First-principles data

Q: What does r²SCAN on HSE06 geometries give for C on a lattice site complexed with a lattice vacancy (C_Si–V_Si) in Si-I (charge +1, spin 1/2, about C3v symmetry, nucleus: Si with 4 Si at 2.35 to 2.38 Å, 3.4 Å from the atom with the most spin, mean of 3 alike) (remark: sensitive to the k-mesh; the isotropic part lacks core polarization)?
A: The ²⁹Si Fermi contact term is -34.6 MHz and the anisotropic ²⁹Si hyperfine constant b (A∥ = a + 2b) is -6.77 MHz.